## CsMgTlTe2 (C2/m), (010) surface, 4.7 Å film
PBEsol results
valence band maximum below the vacuum level: 4.0 eV

## orthorhombic TaW3Mo4 (Pmmm, No. 47), vanadium-on-molybdenum substitution (next to 8 W), substitution level 1/16
r2SCAN results
unit-cell parameter a: 3.164 Å
b-axis lattice constant: 4.481 Å
lattice constant c: 8.967 Å
⟨dNN⟩ (dopant site, 8-fold coordination): 2.725 Å
relative change in volume per atom: -0.485 %